Simulation summary

With HSE06 ΔSCF on r2SCAN+rVV10 geometries, we obtain for a surface Y atom (bonded to 5 O, and to O of the adsorbate; 0.8 Å below the adsorbate-free surface's top heavy atom; one of 2 alike) beside reacted EtOH (split into C2H5O (on Y) and H (on O)) on Y₂O₃(111) (bixbyite, clean surface) (coverage 0.52 × 10¹⁴ cm⁻²) (remark: its lab check passed, but had no case like this; its calibration, in a metal, may not carry over; other products may be lower; less sure for a transition metal in a compound) a binding energy E_b of the yttrium 3d5/2 level with respect to the vacuum level of the surface without adsorbates (calibrated to one measured line) of 161.18 eV.